Calculated properties

[DFT-r2SCAN] hafnium(IV) nitride (Hf3N4) (I-43d), neutral N monovacancy, 28-atom supercell: average outward relaxation of the first-neighbor shell around the defect = -0.033 Å, maximum displacement of a host atom from its unrelaxed position = 0.114 Å
[DFT-PBEsol] Hf2ZrSnO8 (Pmmm), neutral O monovacancy (next to 2 Hf and 1 Zr), 24-atom supercell: average outward relaxation of the first-neighbor shell around the defect = -0.002 Å, maximum displacement of a host atom from its unrelaxed position = 0.087 Å
[DFT-PBEsol] HfNbC2 (P4/mmm), neutral Nb monovacancy, 32-atom supercell: average outward relaxation of the first-neighbor shell around the defect = 0.094 Å, maximum displacement of a host atom from its unrelaxed position = 0.126 Å
[DFT-PBE] CuPt-ordered InGaP2 (R3m), neutral P vacancy (next to 3 Ga and 1 In), under +1.5% of biaxial strain in the (0001) plane ({111} on the underlying cubic axes), 28-atom cell: average outward relaxation of the first-neighbor shell around the defect = -0.019 Å, maximum displacement of a host atom from its unrelaxed position = 0.770 Å
[DFT-PBE] GaAlNAs (P3m1), neutral As monovacancy (next to 3 Al and 1 Ga), 32-atom supercell: average outward relaxation of the first-neighbor shell around the defect = -0.191 Å, maximum displacement of a host atom from its unrelaxed position = 0.452 Å
[DFT-PBEsol] Zr3GeO8 (Cmmm), neutral Zr vacancy (site 1 of 2), 24-atom cell: average outward relaxation of the first-neighbor shell around the defect = 0.204 Å, maximum displacement of a host atom from its unrelaxed position = 0.561 Å
[DFT-PBE] TaRu3 (Pm-3m), neutral antisite Ru on the Ta sublattice, 32-atom supercell: average outward relaxation of the first-neighbor shell around the defect = -0.057 Å, maximum displacement of a host atom from its unrelaxed position = 0.057 Å
[PBE+D3(BJ)] TaWSSe3 (P3m1), neutral Ta-on-W antisite, 24-atom cell: average outward relaxation of the first-neighbor shell around the defect = 0.025 Å, maximum displacement of a host atom from its unrelaxed position = 0.035 Å
[DFT-r2SCAN] rock-salt MgS (Fm-3m), neutral S vacancy, 32-atom cell: average outward relaxation of the first-neighbor shell around the defect = -0.066 Å, maximum displacement of a host atom from its unrelaxed position = 0.066 Å
[rVV10] Bi2Sb2STe5 (Cm), neutral Te monovacancy (site 1 of 5), 30-atom supercell: average outward relaxation of the first-neighbor shell around the defect = -0.224 Å, maximum displacement of a host atom from its unrelaxed position = 0.237 Å
[DFT-PBEsol] trinickel tetrasulfide (Ni3S4) (I41/amd), neutral antisite Ni on the S sublattice, 28-atom supercell: average outward relaxation of the first-neighbor shell around the defect = 0.119 Å, maximum displacement of a host atom from its unrelaxed position = 0.320 Å
[PBE+D3(BJ)] WSTe (P3m1), neutral Te vacancy (site 3 of 4), 36-atom cell: average outward relaxation of the first-neighbor shell around the defect = -0.076 Å, maximum displacement of a host atom from its unrelaxed position = 0.098 Å